First-principles data

diamond cubic silicon, carbon in an interstitial position, charge 0, C2v symmetry by PBEsol at r²SCAN's lattice → bond length C-Si (the shortest at the defect, 64-site cell, one k-point) 1.752 Å
Al3Sc (Pm-3m), free-standing 3.07 nm thick (111) film, 13 atomic layers by RPBE on rescaled r²SCAN geometries → density of states at the Fermi level 0.345 states/(eV atom)
CH2C adsorbed on N-terminated ε-TaN(10-11) by rev-vdW-DF2 → net Bader charge on the adsorbate -1.14 e, work function change on adsorption (one adsorbate per 1.12 nm²) 0.08 eV, highest harmonic wavenumber of the adsorbate 3032 cm-1
gas-phase dissociative electron attachment e⁻ + TeMeBr → TeBr + CH3⁻ by r²SCAN-D4//ωB97X-D3(BJ) (remark: not checked against measurements) → thermochemical threshold energy at 0 K 2.12 eV
Mo(CO)5 + H2O → MoH(OH)(CO)5 (gas phase, oxidative addition) by PW6B95-D3(BJ)//ωB97X-D3(BJ) (remark: the same calculation in ωB97M-V missed its lab check on transition metals' reaction enthalpies) → reaction enthalpy at 298 K 38.3 kJ/mol
one H atom captured in an O vacancy in a-InGaZnO_x (In:Ga:Zn = 4:2:3), mean over 3 sites with 3 In around the site by hybrid DFT (HSE06) (remark: a learned potential made the glass; not checked against measurements; leaves out levels buried in the valence band; some of its traps are shallow in r2SCAN, and may ionise in a larger cell) → filled Kohn-Sham defect level relative to the conduction band minimum (charge -1) -0.75 eV
Ru/a-HfO2/Ru junction with (0001)-oriented electrodes, Hf atom (bonded to 6 O at 2.01 to 2.36 Å and 1 Ru at 2.86 Å; 2.7 Å into the amorphous HfO2 from the electrode's outer plane) in a stack by PBEsol ΔSCF on r²SCAN geometries (remark: atoms' shifts narrowly missed their lab check; one small model of the interface; the stack has a lower, rebuilt form; the oxide's binding energies are probably too high) → difference of the Hf 4f binding energy from that of gaseous HfF4 (the solid's counted from the Fermi level, and the gas's from the vacuum level) -9.13 eV
a-Ta2O5, one H2 molecule, at one cell's lowest site, centred 2.4 Å from the nearest atom of the undisturbed glass, closest contact H to O 2.21 Å by PBE0-D3(BJ) on r²SCAN+rVV10 geometries (remark: not checked against measurements; a learned potential made the glass) → solution energy (from the free gas, negative if bound) 0.00 eV
amorphous SiO2 surface bearing 4.1 OH groups per nm², (ethylcyclopentadienyl)(pyrrolyl)ruthenium adsorbed on a full inhibitor layer of bis(dimethylamino)dimethylsilane (bound by SiMe2(NMe2)2 + H* → SiC4H12N* + C2H7N; 2.1 per nm²), 1.45 nm² cell, gas at 10 Pa by transition-state theory on rev-vdW-DF2//r²SCAN+rVV10 (remark: not checked against measurements; one patch of a glass that a learned potential made; the slab has a lower form; with estimated vibrations) → log10 of the equilibrium fractional coverage by the intact molecule, ignoring reactions (250 °C) -8.9
β-phase Si3N4(0001) with surface group densities of 6.0 nm⁻² (NH2) and 6.0 nm⁻² (NH), reaction N-MoF5* + N2H4 → N-MoF4(NHNH2)* + HF (co-reactant's ligand exchange; following N-H* + MoF6 → N-MoF5* + HF; the grafted Mo is bonded to one N of the surface; one surface proton has also moved), 1.50 nm² cell by RPBE//r²SCAN+rVV10 (remark: not checked against measurements) → adsorption energy before reaction (negative if bound) 0.33 eV, reaction energy (from the separated reactants to the separated products) 0.38 eV, reaction energy (from the separated reactants to the separated products, at the best site found) 0.46 eV, reaction energy (from the separated reactants to the adsorbed products, before desorption) 0.14 eV, desorption energy of the gaseous product 0.24 eV
molecule of O2 occupying an interstice of a low-density amorphous InGaZnO4 network (mass density 4.75 g/cm³), at a site beside a void where it rests at charge 0 as a triplet O2 molecule, with O bonded to no metal, and O bonded to no metal, Fermi level at the conduction band minimum, against O2 gas by hybrid DFT (HSE06) (remark: a learned potential made the glass; not checked against measurements, and a related check on crystals missed; without dispersion; one site in one model) → formation energy (charge 0) -0.01 eV, formation energy (charge -1) -0.65 eV
zinc-blende Ge0.5Si0.5, substitutional phosphorus impurity at the germanium site, ordered model, charge +1, no free-carrier scattering, 1e20 defects/cm³ by r²SCAN + T-matrix and Boltzmann transport (remark: this method missed its lab check on dopants that give free carriers; the real, disordered material conducts heat much less well) → mean phonon-defect scattering rate from the mass change alone (0.5 THz) 0.0031 ns⁻¹, mean phonon-defect scattering rate from the mass change alone (1 THz) 0.051 ns⁻¹, mean phonon-defect scattering rate from the mass change alone (1.5 THz) 0.27 ns⁻¹, mean phonon-defect scattering rate from the mass change alone (2 THz) 0.98 ns⁻¹, mean phonon-defect scattering rate from the mass change alone (3 THz) 9.5 ns⁻¹, mean phonon-defect scattering rate from the mass change alone (4 THz) 37 ns⁻¹
the gas-phase reaction HfI4 + cyclo[OSiH2OSiH2OSiH2] → Hf(OSiH2OSiH2OSiH2I)I3, second reactant: a molecular model of a siloxane ring of three Si; surface modeled: silica by PBE0-D3(BJ)//ωB97X-D3(BJ) (remark: not checked against measurements) → activation enthalpy at 298 K (from separated reactants, singlet path) 48.4 kJ/mol
gas-phase silylation TS for BCl3 + SiH4 → BCl2SiH3 + HCl, singlet path by ωB97X-D3(BJ) → H-Cl distance (forming bond) 1.49 Å, H-Cl Mayer bond order (forming bond) 0.49
dissociation step *I2 → 2 *I on the (110) facet of RhAl terminated by both Al and Rh by r²SCAN+rVV10//rev-vdW-DF2 (remark: the same calculation in rev-vdW-DF2 missed its lab check; no saddle, as the path falls straight to the products; a reactant or product has no intact minimum) → energy of the proposed path's top relative to the gas-phase reactant -3.40 eV
gaseous bis(1-dimethylamino-2-methyl-2-propoxo)tin (Sn(dmamp)2), N atom (bonded to 3 C and Sn; one of 2 alike), isolated molecule by RPBE ΔSCF on r²SCAN+rVV10 geometries → core-level N 1s binding energy (from the vacuum level, calibrated to one measured line) 404.77 eV, core-level N 1s binding-energy shift (relative to N bonded to 3 H in gaseous NH3) -0.75 eV
gas-phase ion-pair formation e⁻ + iPrOH → OiPr⁺ (rearranged) + H⁻ + e⁻, parent molecule: isopropanol by CCSD(T)//ωB97X-D3(BJ) (remark: not checked against measurements) → thermochemical threshold energy at 0 K 9.44 eV
Zn-doped wurtzite Al0.67Sc0.33N with 6.25% cation substitution and compensating N vacancies on 2.08% of N sites, stress-free, one quasi-random Al29Sc16Zn3N47 cell by r²SCAN+rVV10 → effective coordination number of Al 3.9, mean bond length of Al 1.903 Å, effective coordination number of Sc 3.9, mean bond length of Sc 2.074 Å, effective coordination number of Zn 3.4, mean bond length of Zn 1.998 Å
Ti at the coincidence interface of Ru(0001) with β-Si3N4(0001), one solute atom per 1.58 nm², matched at 25:3 surface cells, rotated by 30°, Si3N4 strained by 2.6% and 2.6% by RPBE (remark: the same calculation in r2SCAN missed its lab check; an idealized interface, with no sites tried inside the Si3N4) → Rice-Wang change in the work of separation per solute atom (negative if embrittling) (solute on the Ru fracture surface) 0.61 eV
ligand-transfer intermediate in the gas-phase reaction IrF6 + Zn(C2H5)2 → Ir(C2H5)F5 + Zn(C2H5)F, quartet, whose only reacting bonds are the old Ir-F and the new Zn-F by r²SCAN-D4//ωB97X-D3(BJ) (remark: not checked against measurements; strong spin-orbit coupling is left out) → enthalpy at 298 K relative to the separated reactants -140.5 kJ/mol
Ge(SiH3)(OH)2-SiH3 + H2O2 reaction in water (Ge–Si bond oxidation, cluster model of SiGe), 3 further explicit waters, etchant at 1 mol/L, multistep oxidation by DLPNO-CCSD(T)/CBS//B3LYP-D4 plus ωB97M-V/SMD solvation (remark: this method missed its lab check; the change with temperature is unreliable; ωB97M-V's barriers for Ge and SiGe are far above those from measured etch rates) → log10 of the Eyring rate per bond in s⁻¹ (80 °C, 1 mol/L of etchant) -3.4
Si2H6_ads → SiH3SiH2_ads + H_ads on silicon-terminated tetragonal WSi2(112) by rev-vdW-DF2 (remark: this method missed its lab check) → activation barrier from the adsorbed reactant 0.28 eV, energy of the transition state relative to the gas-phase reactant -0.11 eV
aminated monoclinic HfO2(001), with 3.8 bridging NH2 and 3.8 bridging OH per nm², etch step *Hf + *NH2 + HF(g) → *Hf-F + NH3(g) (HF turning NH2 into NH3), 1.06 nm² cell by RPBE//r²SCAN+rVV10 (remark: not checked against measurements; the surface is metastable, as it has a lower form) → adsorption energy before reaction (negative if bound) 0.08 eV, reaction energy (from the separated reactants to the separated products) -0.80 eV, reaction energy (from the separated reactants to the separated products, at the best site found) -1.26 eV, reaction energy (from the separated reactants to the adsorbed products, before desorption) -1.14 eV
AlN (wurtzite), Zn content 12.5% and Ge content 12.5% of cation sites, stress-free, one quasi-random Al36Zn6Ge6N48 cell, single domain by DFT (LDA) (remark: not checked against measurements) → piezoelectric constant e33 1.34 C/m², piezoelectric constant e31 -0.60 C/m², piezoelectric constant e15 -0.38 C/m², piezoelectric constant e31,f of a clamped film -0.99 C/m²